Computed values

formula	system	functional	remark	free energy of reaction ΔG_r (T = 25 °C) [kJ mol⁻¹]
solution-phase reaction H2O + Hf(OH)3(NHHfF3) → Hf(OH)3(NH2) + HfF3(OH) (solvent: water)	undissociated molecules at 1 mol/L in pure water, no explicit solvent	DLPNO-CCSD(T)/CBS//B3LYP-D4 plus ωB97M-V/SMD solvation	checked against only a few measurements	-55.1